Simulation summary

- ordered Ta0.25Nb0.75O2 (space group #47), +1% (001) biaxial strain: GGA-PBEsol density of states within about 0.4 eV of the Fermi level 0.482 states/eV per atom, energy relative to the unstrained cell 3.890 meV/atom, mean in-plane stress, positive in tension 5.669 GPa
- ZrTiTe4, sheet, -1.2% biaxial strain in its plane: PET-OMat-S (machine-learned potential) lowest optical phonon at the zone centre (negative if imaginary) 61.68 cm⁻¹
- Fe3Mn3N2Sn2 (space group #115), under biaxial strain of +1.6% in the (100) plane, other dimensions fixed: GGA-PBEsol net magnetic moment 1.21 μB/atom
- SnTa3 (space group #221): GGA-PBEsol (remark: doubtful: the cell is unstable against strain in DFT) elastic constant C11 166.2 GPa, elastic constant C12 203.6 GPa, elastic constant C44 92.51 GPa
- h-BN, relaxed from P63/mmc: DFT-LDA (remark: doubtful: it includes the strain energy of another functional's geometry) formation energy -1.54 eV/atom; vs experimental value: formation enthalpy -254.4 kJ/mol, or -1.318 eV/atom (hexagonal, 298 K)
- ordered Sn0.5Ge0.5Pb7 (space group #111): GGA-PBE formation energy 0.24 eV/atom
- KNbSe2 (space group #194): GGA-PBE lowest optical phonon at the zone centre (negative if imaginary) 37.15 cm⁻¹
- InLi5N2Te (space group #123): HSE calculated band gap 1.38 eV